First-principles data

r2SCAN+U gives Sr6BiFe(BO3)6 (space group R-3) (remark: the magnetic order is undecided) a net moment of 0.16 μB/atom.
HSE06 hybrid DFT predicts that BiNbReO6 (space group #4) has a net moment of 0.00 μB/atom.